Q: What does r2SCAN give for ZnBa3Sb2O9 (P6_3/mmc)?
A: The percentage lattice strain Δa/a at 1% volume dilatation is 0.35 and the percentage change in lattice constant c for a volume change of 1% is 0.31.

Q: What does r2SCAN give for ZnMgO2 (I-42d)?
A: The percentage lattice strain Δa/a at 1% volume dilatation is 0.35 and the percentage change in lattice constant c for a volume change of 1% is 0.29.

Task: estimate the r2SCAN result for MnP-type PdSi (Pnma).
Answer: percentage lattice strain Δa/a at 1% volume dilatation 0.31, percentage b-axis strain at 1% volumetric strain 0.47 and percentage change in lattice constant c for a volume change of 1% 0.23

Q: What does r2SCAN give for β-MoMgO4?
A: The percentage lattice strain Δa/a at 1% volume dilatation is 0.30, the percentage b-axis strain at 1% volumetric strain is 0.40 and the percentage change in lattice constant c for a volume change of 1% is 0.21.

Task: estimate the r²SCAN+U result for ScMoO4 (Pbcn).
Answer: percentage lattice strain Δa/a at 1% volume dilatation 0.38, percentage b-axis strain at 1% volumetric strain 0.38 and percentage change in lattice constant c for a volume change of 1% 0.24

Q: What does r²SCAN+rVV10 give for In2Te2Se (I4_1md)?
A: The percentage lattice strain Δa/a at 1% volume dilatation is 0.24 and the percentage change in lattice constant c for a volume change of 1% is 0.52.

Task: estimate the r²SCAN+U result for NiBaO2 (Cmcm).
Answer: percentage lattice strain Δa/a at 1% volume dilatation 0.37, percentage b-axis strain at 1% volumetric strain 0.22 and percentage change in lattice constant c for a volume change of 1% 0.41

Q: What does r2SCAN give for Nb7TaLi8O24 (R3)?
A: The percentage lattice strain Δa/a at 1% volume dilatation is 0.37 and the percentage change in lattice constant c for a volume change of 1% is 0.27.

Q: What does r²SCAN+rVV10 give for BiCaLi (Pnma)?
A: The percentage lattice strain Δa/a at 1% volume dilatation is 0.33, the percentage b-axis strain at 1% volumetric strain is 0.15 and the percentage change in lattice constant c for a volume change of 1% is 0.52.

Task: estimate the r2SCAN result for Mg2SeS (R-3m).
Answer: percentage lattice strain Δa/a at 1% volume dilatation 0.34 and percentage change in lattice constant c for a volume change of 1% 0.33

Q: What does r2SCAN give for SnLa (Cmcm)?
A: The percentage lattice strain Δa/a at 1% volume dilatation is 0.28, the percentage b-axis strain at 1% volumetric strain is 0.35 and the percentage change in lattice constant c for a volume change of 1% is 0.37.

Task: estimate the r²SCAN+rVV10 result for 1T-ZrTe2.
Answer: percentage lattice strain Δa/a at 1% volume dilatation 0.21 and percentage change in lattice constant c for a volume change of 1% 0.59

Task: estimate the r2SCAN result for MoBi2O6 (Pca2_1).
Answer: percentage lattice strain Δa/a at 1% volume dilatation 0.32, percentage b-axis strain at 1% volumetric strain 0.26 and percentage change in lattice constant c for a volume change of 1% 0.42

Task: estimate the r2SCAN result for ZnO (P63mc).
Answer: percentage lattice strain Δa/a at 1% volume dilatation 0.34 and percentage change in lattice constant c for a volume change of 1% 0.33

Task: estimate the r2SCAN result for Fe3Al2B2 (Cmmm).
Answer: percentage lattice strain Δa/a at 1% volume dilatation 0.26, percentage b-axis strain at 1% volumetric strain 0.48 and percentage change in lattice constant c for a volume change of 1% 0.25

Q: What does r2SCAN give for RhTaGe (Pnma)?
A: The percentage lattice strain Δa/a at 1% volume dilatation is 0.37, the percentage b-axis strain at 1% volumetric strain is 0.34 and the percentage change in lattice constant c for a volume change of 1% is 0.30.